compound & space group & functional & result \\
\hline
CaPd4 & Imma & DFT (r2SCAN) & V/N 17 Å³ per atom \\
Na₂Pt₃O₈ & C2/m, monoclinic & DFT (r2SCAN) & number of 5d electrons per platinum atom in filled states 7.4; centre of gravity of the occupied Pt 5d states with respect to the top of the valence band -4.39 eV; number of 2p electrons per oxygen atom in filled states 4.8; centre of gravity of the occupied O 2p states with respect to the top of the valence band -3.68 eV \\
EuAl₂Cl₈ & P2/c, monoclinic & r2SCAN+rVV10 & average net Bader charge per Eu atom 1.61 e; average net Bader charge per Al atom 2.46 e; average net Bader charge per Cl atom -0.82 e \\
TlNi₂S₃ & P3̄m1, trigonal & DFT (r2SCAN) & hull distance 0.0 meV/atom; cohesive energy E_c 3.86 eV atom⁻¹; density 5.99 g cm⁻³; formation enthalpy with spin-orbit coupling -0.469 eV atom⁻¹ \\
CsTlBr₃ & R3̄, rhombohedral & r2SCAN+rVV10 & closest Tl–Br contact distance 2.76 Å; closest Cs–Br contact distance 3.69 Å \\
CsGaSnS4 & P21/m & r2SCAN+rVV10 & number of 5p electrons per cesium atom in filled states 6.0; centre of gravity of the occupied Cs 5p states with respect to the top of the valence band -7.92 eV; number of 4s electrons per gallium atom in filled states 0.9; centre of gravity of the occupied Ga 4s states with respect to the top of the valence band -7.42 eV; number of 4p electrons per gallium atom in filled states 1.7; number of 5s electrons per tin atom in filled states 1.1 \\
ThTe2I2 & C2/m & r2SCAN+rVV10 & elastic tensor component C44 8.9 GPa; elastic tensor component C55 5.5 GPa; elastic tensor component C66 16.1 GPa; elastic tensor component C15 -1.6 GPa; elastic tensor component C25 -0.6 GPa; elastic tensor component C35 -2.3 GPa \\
Y5IrTe4 & I4/mmm & r2SCAN+rVV10 & calculated fundamental gap including spin–orbit effects 0.00 eV \\